Simulation summary

P at the Σ7 STGB (boundary plane (21-30), tilt axis [0001]) in hcp Ru, 1.64 solutes per nm² of boundary / r²SCAN (remark: this method missed its lab check) / min. E_seg, E(most stable segregation site) − E(most stable site in bulk Ru): -2.17 eV